Computed values

formula; symmetry; system; functional; remark; result
ScCu4P2; R-3m; -; PBEsol; -; bulk modulus K 140 GPa
In2Ga2SSe3; No. 156; neutral V_Ga (site 2 of 4), 48 atoms per supercell, pure elements as reference; HSE06+D3(BJ); doubtful: it includes the strain energy of another functional's geometry; formation enthalpy 2.94 eV
HfWSi; No. 62; -; HSE03; -; N(E) within ~0.4 eV of EF 0.328 states/eV per atom
Ag3CuIn8; P422; neutral Ag interstitial, 24-atom cell; N12; -; N(E) within ~0.4 eV of EF 0.350 states/eV per atom